Computed values

vacancy-ordered double perovskite HfCs2I6 by PBEsol (remark: without LO-TO splitting) → highest optical phonon frequency at Γ 151 cm⁻¹